DFT results

According to PBE, a V_Sn⁰ center (site 1 of 2) in monoclinic C₅Si₃Sn₂ (space group Cm) (30-atom cell) has an avg. 1NN radial relaxation around the defect (+ outward, − inward) of 0.076 angstrom and a largest displacement of a host atom of 0.188 angstrom.
At the r2SCAN level, a V_Nb⁰ center in rhombohedral C₃HfNbW₂ (space group R3m) (28-atom cell) shows an avg. 1NN radial relaxation around the defect (+ outward, − inward) of 0.045 angstrom and a largest displacement of a host atom of 0.310 angstrom.
According to PBE, a V_Se⁰ center (site 4 of 8) in monoclinic HfSe₈Ti₂Zr (space group Pm) (24-atom cell) has an avg. 1NN radial relaxation around the defect (+ outward, − inward) of 0.298 angstrom and a largest displacement of a host atom of 0.532 angstrom.
According to PBE+D3(BJ), a Se_W⁰ center in trigonal S₂Se₂VW (space group P3m1) (24-atom cell) has an avg. 1NN radial relaxation around the defect (+ outward, − inward) of 0.089 angstrom and a largest displacement of a host atom of 0.168 angstrom.